Simulation summary

Compound & Space group & System & Method & Remark & Result \\
\hline
Al4 Cd1 Co1 O8 & F-43m & - & r²SCAN+rVV10 & - & hole effective mass mh* harmonically averaged over directions 4.394 m₀; maximum local spin moment 2.553 Bohr magnetons \\
C2H2N6O4 & P2_1/c & external pressure of 2 GPa & HSE06+D3(BJ) & doubtful & hole effective mass mh* harmonically averaged over directions 5.056 m₀ \\
hexagonal lutetia & - & - & PBEsol & - & hole effective mass mh* harmonically averaged over directions 0.843 m₀ \\
double perovskite strontium aluminum tantalate & - & +1% biaxial strain parallel to (110) & vdW-DF3-opt2 & - & hole effective mass mh* harmonically averaged over directions 1.153 m₀ \\
C38H22 & P2_1/c & external pressure of 2 GPa & rVV10 & doubtful: the cell isn't fully relaxed & hole effective mass mh* harmonically averaged over directions 2.182 m₀ \\
TiPdPb & F-43m & - & r²SCAN & - & hole effective mass mh* harmonically averaged over directions 0.797 m₀; VRH shear modulus G 40.91 GPa; Hill Young's modulus EH 110.1 GPa; elastic stiffness constant C11 161.8 GPa; elastic stiffness constant C12 97.37 GPa \\
Ag1 Cl2 F4 Fr1 Sn1 & C2 & - & PBEsol & doubtful & hole effective mass mh* harmonically averaged over directions 5.834 m₀ \\
C4H5N3O2 & P1 & -2% uniaxial strain along [010] & LDA & - & hole effective mass mh* harmonically averaged over directions 1.659 m₀ \\
C4H4O2 & P2_1 & - & r²SCAN+rVV10 & doubtful & hole effective mass mh* harmonically averaged over directions 2.912 m₀ \\
Cu1 Gd1 O2 & P6_3/mmc & - & r²SCAN & doubtful & hole effective mass mh* harmonically averaged over directions 1.375 m₀ \\
Ruddlesden-Popper strontium orthotitanate & I4/mmm & shear strain of +3% between the [110] and [001] directions & HSE06 & doubtful & hole effective mass mh* harmonically averaged over directions 1.456 m₀ \\
Cr2 Ga1 Na1 O8 & C2/m & +1.2% biaxial strain parallel to (100) & r²SCAN & doubtful & hole effective mass mh* harmonically averaged over directions 2.114 m₀ \\
ThOF2 & Pmmn & - & SCAN & - & hole effective mass mh* harmonically averaged over directions 1.032 m₀ \\
naphthalene (C10H8) & - & external pressure of 0.5 GPa & r²SCAN+D3(BJ) & doubtful & hole effective mass mh* harmonically averaged over directions 2.247 m₀ \\
C2H6Te2 & P212121 & - & r²SCAN+D3(BJ) & - & hole effective mass mh* harmonically averaged over directions 1.141 m₀ \\
Al7 P6 Sb1 & Cm & - & r²SCAN & - & hole effective mass mh* harmonically averaged over directions 0.358 m₀ \\